{"compound": "Ti (titanium)", "space_group": "Im-3m", "method": "AM05+SOC", "N(E) within ~0.2 eV of E_F [states/eV per atom]": 2.172, "average Fermi velocity [10⁵ m/s]": 3.101}
{"compound": "ordered PtSe1.5Te0.5", "space_group": "P3m1", "method": "rev-vdW-DF2", "N(E) within ~0.2 eV of E_F [states/eV per atom]": 0.553}